[r2SCAN+rVV10] bare (111)-oriented palladium surface, Cl atom (in Cl3Si; bonded to Si, and to Pd of the surface) of reacted SiHCl3 (split into Cl3Si (on Pd) and H (on Pd)), surface coverage 0.95 nm⁻² (remark: other products may be lower): internuclear distance of the chlorine-silicon bond = 2.23 Å, interatomic distance of the Cl-Pd bond (adsorbate to substrate) = 2.52 Å, height z (z = 0 at the top heavy atom of the adsorbate-free surface) = 2.5 Å
[PBEsol at r2SCAN's lattice] 4H-silicon carbide (P63mc, no. 186), Ga dopant on a Si site neighboring a Cl dopant on a C site (Ga_Si–Cl_C), 4H, q = -1, point group C1 (approximately Cs): defect bond length d_Cl-Si (shortest) = 2.192 Å
[r2SCAN+rVV10] a-HfO2 (6.7 F/nm²), Cl atom (in Cl5Si2; bonded to Si; one of 4 alike) of reacted Si2Cl6 (split into Cl5FSi2 (with F from the slab, on Hf) and Cl (on Hf)), surface coverage 0.84 nm⁻² (remark: one small patch, and a learned potential made the glass; the surface is metastable, as it has a lower form; other products may be lower): internuclear distance of the chlorine-silicon bond = 2.04 Å, height z (z = 0 at the top heavy atom of the adsorbate-free surface) = 0.1 Å